the mercury zinc tin oxide HgZnSn₂O₆ (R3, No. 146) (+2.4% biaxial strain parallel to (0001)) was studied in optB88-vdW (remark: doubtful: the gap is so narrow that the bands may be inverted), where its hole mass (harmonic mean over directions) equals 3.350 m_e.

Within LDA, the magnesium aluminum tin oxide MgAl₂SnO₆ (R32, No. 155) (pressurized to 12 GPa) is found to have a hole mass (harmonic mean over directions) of 0.726 m_e.